Simulation summary

At the DFT (r2SCAN) level, an O atom (neighbours Ga at 1.84 Å (which has 3 O), Ga at 1.85 Å (4 O), Zn at 2.13 Å (4 O); 3.32 Å from the defect) at an O vacancy (charge +1; the missing O was bonded to 2 Ga and 1 Zn; nearest metals Ga at 1.8 Å, Zn at 2.1 Å, Ga at 2.7 Å, Zn at 3.1 Å and Zn at 3.6 Å) in low-density amorphous structure of InGaZnO$_{4}$ at 5.24 grams per cubic centimetre (remark: not checked against measurements; a learned potential made the glass; this form is never the stable one in HSE06) shows a ¹⁷O Fermi contact term of -43.3 MHz, a ¹⁷O hyperfine principal value (smallest in magnitude) of -32.8 MHz, an intermediate-magnitude ¹⁷O A-tensor principal component of -33.2 MHz and a ¹⁷O hyperfine principal value (largest in magnitude) of -63.9 MHz.